| crystal | symmetry | method | result |
|---|---|---|---|
| Gd₂RuOsP₂O₂ | P4̄m2, no. 115 | r²SCAN | mean Bader effective charge Q_B of Gd 2.05 e; mean Bader effective charge Q_B of Ru -0.13 e; mean Bader effective charge Q_B of Os -0.30 e; mean Bader effective charge Q_B of P -0.47 e; mean Bader effective charge Q_B of O -1.36 e |
| Hf₃Mn₄Si₄ | Immm, no. 71 | r²SCAN | hafnium 5d density of states at the Fermi energy per eV per hafnium atom 0.38; manganese 3d density of states at the Fermi energy per eV per manganese atom 0.64; silicon 3p density of states at the Fermi energy per eV per silicon atom 0.099 |
| Ru₃RhAl₄ | P4/mmm, no. 123 | r²SCAN | 4d orbital population per Ru atom (occupied states) 7.6; normalized first moment of the occupied Ru 4d projected density of states about E_F -2.14 eV; 4d orbital population per Rh atom (occupied states) 8.5; normalized first moment of the occupied Rh 4d projected density of states about E_F -2.86 eV; 3p orbital population per Al atom (occupied states) 2.0; normalized first moment of the occupied Al 3p projected density of states about E_F -3.82 eV |
| Bi6WO12 | R-3 | r2SCAN shifted to the HSE06 gap | photon energy hν at the 1 per micron onset of direct absorption 3.72 eV; computed energy difference ΔE (absorption onset minus band gap) 0.31 eV; photon energy hν at the 10 per micron onset of direct absorption 3.91 eV; direct absorption coefficient at 589 nm 0.00 per μm; theoretical maximum power conversion efficiency of a 0.5 μm thick solar cell from direct absorption 0.5 % |